{"formula": "BaRh2SiS6", "sg": "P-1", "xc": "DFT-r2SCAN", "computed energy band gap [eV]": 1.13}
{"formula": "Y4Sc5Zr2Rh9B16", "sg": "P6/mmm", "xc": "DFT-r2SCAN", "computed energy band gap [eV]": 0.00}
{"formula": "GaNbWO6", "sg": "P-1", "xc": "DFT-r2SCAN", "computed energy band gap [eV]": 1.06}
{"formula": "LaSc2NbS6", "sg": "Cmcm", "case": "NSP calculation", "xc": "r2SCAN+rVV10", "computed energy band gap [eV]": 0.14}
{"formula": "Cu2Ga", "sg": "I4/mmm", "case": "NSP calculation", "xc": "DFT-r2SCAN", "computed energy band gap [eV]": 0.00}
{"formula": "CuMgGe3N5", "sg": "Cmcm", "xc": "DFT-r2SCAN", "computed energy band gap [eV]": 0.84}
{"formula": "Na2Cd12S15", "sg": "P1", "xc": "DFT-HSE06", "computed energy band gap [eV]": 1.45}
{"formula": "Ca5Fe6O14", "sg": "Cmc2_1", "xc": "DFT-HSE06", "computed energy band gap [eV]": 3.96}
{"formula": "Rb2AuBi", "sg": "Cmcm", "xc": "DFT-HSE06", "computed energy band gap [eV]": 1.49}
{"formula": "Cs4Cd5PdS8", "sg": "C2", "xc": "DFT-HSE06", "computed energy band gap [eV]": 2.42}
{"formula": "BaZnSb2O5", "sg": "Pnma", "xc": "DFT-r2SCAN", "computed energy band gap [eV]": 2.05}
{"formula": "As2Te3 (arsenic telluride)", "sg": "P2_1/c", "experiment": "band gap = 1.0 eV", "xc": "evGW0", "computed energy band gap [eV]": 1.23}
{"formula": "Li5V3O6F2", "sg": "Pmma", "xc": "r2SCAN+U", "computed energy band gap [eV]": 0.90}
{"formula": "Mn2CuGa", "sg": "Fm-3m", "xc": "DFT-r2SCAN", "computed energy band gap [eV]": 0.00}
{"formula": "BaCo4Pt2", "sg": "C2/m", "xc": "DFT-r2SCAN", "computed energy band gap [eV]": 0.00}
{"formula": "Ru2AgGe", "sg": "P1", "xc": "DFT-r2SCAN", "computed energy band gap [eV]": 0.00}
{"formula": "Al2HfSe5", "sg": "P2_1/m", "xc": "r2SCAN+rVV10", "computed energy band gap [eV]": 0.41}
{"formula": "Ni2GeTe5", "sg": "Pm", "xc": "r2SCAN+rVV10", "computed energy band gap [eV]": 0.00}
{"formula": "Sr3Nb2As4", "sg": "P2_1/m", "xc": "DFT-r2SCAN", "computed energy band gap [eV]": 0.00}
{"formula": "Al3P3N8", "sg": "P-1", "case": "no spin", "xc": "DFT-HSE06", "computed energy band gap [eV]": 5.33}
{"formula": "LaGaWO6", "sg": "Pmmn", "xc": "DFT-r2SCAN", "computed energy band gap [eV]": 3.38}
{"formula": "Cr2Nb11O8", "sg": "I4/mmm", "xc": "DFT-r2SCAN", "computed energy band gap [eV]": 0.00}
{"formula": "wurtzite copper(I) iodide", "sg": "P6_3mc", "experiment": "CuI (sphalerite, F-43m): band gap = 2.95 eV (298 K, direct)", "xc": "DFT-r2SCAN", "computed energy band gap [eV]": 1.72}
{"formula": "CaMg6V5O12", "sg": "Cm", "xc": "r2SCAN+U", "computed energy band gap [eV]": 2.32}
{"formula": "YSbSe4", "sg": "Pnma", "xc": "r2SCAN+rVV10", "computed energy band gap [eV]": 0.19}
{"formula": "WMo2N6", "sg": "Cmcm", "xc": "DFT-HSE06", "computed energy band gap [eV]": 1.51}
{"formula": "Cs2Zn3Sn2", "sg": "R-3m", "xc": "DFT-HSE06", "computed energy band gap [eV]": 1.32}
{"formula": "ZrO2 (zirconia)", "sg": "C2/m", "experiment": "ZrO2 (phase not stated): band gap = 5.8 eV", "xc": "DFT-HSE06", "computed energy band gap [eV]": 6.13}
{"formula": "RuO3 (ruthenium trioxide)", "sg": "Pm-3m", "xc": "DFT-r2SCAN", "computed energy band gap [eV]": 0.00}
{"formula": "YMgAsSe", "sg": "Pmmn", "xc": "r2SCAN+rVV10", "computed energy band gap [eV]": 0.78}
{"formula": "LiAg2VO4", "sg": "P2/c", "xc": "DFT-r2SCAN", "computed energy band gap [eV]": 1.55}
{"formula": "Cu2MnWTe5", "sg": "P-42_1m", "xc": "DFT-HSE06", "computed energy band gap [eV]": 1.24}